With AM05, we obtain for Pt2TeSe6 (space group P-31m) a volume of 21.9 Å³ per atom.
With r2SCAN+D3(BJ), we obtain for SiCAs2 (space group Pmn21) an energy of formation of 0.53 eV per atom.
Calculations on K4Li2AlGaP4 (space group I222) with DFT-HSE06 yield a theoretical band gap of 2.46 eV.
With DFT (LDA), we obtain for monoclinic LiH$_{2}$I (space group No. 11) (remark: doubtful: the k-points may have missed a band edge, or a crossing of bands) a theoretical smallest direct gap of 4.631 eV.
With DFT-r2SCAN, we obtain for rhombohedral Hf$_{5}$Al$_{2}$N$_{3}$ (space group No. 166) a volume of 14.8 Å³ per atom.
With DFT-PBEsol, we obtain for orthorhombic Ta$_{2}$Co$_{3}$NiSi$_{4}$ (space group No. 21) a density of states within about 0.2 eV of the Fermi level of 0.592 states/eV per atom, a spin polarisation near the Fermi level of 2.48 %, a shear modulus (Hill average) of 102.7 GPa, a Young's modulus (Hill average) of 267.8 GPa, a largest spin moment on one atom of 0.124 μB and a Poisson's ratio (Hill average) of 0.304.
Calculations on tetragonal dicobalt boride (space group No. 140) with PBEsol+DMFT yield a largest lasting moment of a d shell in the paramagnet of 0.421 μB, a largest instantaneous moment of a d shell of 1.482 μB and a mass enhancement of the quasiparticles of 1.728.
With DFT-HSE06, we obtain for monoclinic Ba$_{2}$BiTaO$_{6}$ (+1.5% biaxial strain in the (010) plane) a mean electron mass of 0.49 electron masses.
Calculations on tetragonal PrScSb (space group No. 139) with LDA (VWN) yield a theoretical band gap of 0.00 eV.
Calculations on tetragonal In$_{4}$NSb$_{3}$ (space group No. 121) with PET-OMAD-S (machine-learned potential) yield a bulk modulus of 53 GPa.
Calculations on SiH8 (space group I-4m2) with vdW-DF-C09 (remark: doubtful) yield a mean electron mass of 0.97 electron masses.
Calculations on cubic Ba$_{2}$BiPO$_{6}$ (space group No. 225) with MACE-MPA-0 (machine-learned potential) yield a volume of 14.1 Å³ per atom.
Calculations on rhombohedral Pb$_{3}$Zn$_{2}$S$_{5}$ (space group No. 160) with rev-vdW-DF2 yield a volume of 24.5 Å³ per atom.
With HSE06+BSE, we obtain for monoclinic C$_{7}$H$_{5}$IO$_{2}$ (space group No. 4) a binding energy of the lowest direct exciton of 1.324 eV and an energy of the lowest bright exciton of 2.453 eV.
Calculations on orthorhombic SrIrIn (space group No. 62) with r2SCAN+rVV10 yield an energy of formation of -0.43 eV per atom.
Calculations on orthorhombic TaCo$_{6}$Ti$_{5}$ (space group No. 65) with DFT-PBEsol yield a longest distance from Ti to its first shell of neighbours of 2.587 Å.
With WC, we obtain for orthorhombic WMoRu$_{5}$Ag (space group No. 38) (+2.4% biaxial strain in the (001) plane) (remark: doubtful: the average over energy may be far from the value at the Fermi level itself, and can even change the other way) a density of states within about 0.2 eV of the Fermi level of 0.851 states/eV per atom.
With MACE-MPA-0 (machine-learned potential), we obtain for MgCdPd4Ga2 (space group P4/mmm) a bulk modulus of 116 GPa.
With SevenNet-0 (machine-learned potential), we obtain for PbLa2Se3 (space group P-3m1) an energy of formation of -1.53 eV per atom.
With DFT-HSE06, we obtain for triclinic MgGa$_{2}$SSe$_{3}$ (space group No. 1) (-1% uniaxial strain along [001]) a theoretical smallest direct gap of 3.089 eV, an energy relative to the unstrained cell of 0.426 meV/atom and a uniaxial stress, positive in tension of -0.534 GPa.
Calculations on hexagonal LaAuSb (space group No. 194) with r2SCAN+SOC (remark: doubtful: it includes the strain energy of another functional's geometry) yield an energy of formation of -1.13 eV per atom.
With DFT (LDA), we obtain for monoclinic VZr$_{5}$C$_{6}$ (space group No. 12) a density of states within about 0.4 eV of the Fermi level of 0.289 states/eV per atom.
With DFT-r2SCAN, we obtain for trigonal PdNi$_{4}$Cu$_{4}$In$_{3}$ (space group No. 156) (at 3 GPa) a density of states within about 0.4 eV of the Fermi level of 0.500 states/eV per atom.
Calculations on orthorhombic La$_{2}$PdCuSi$_{4}$ (space group No. 38) with MACE-MPA-0 (machine-learned potential) yield a lowest optical phonon at the zone centre (negative if imaginary) of 48.39 cm⁻¹.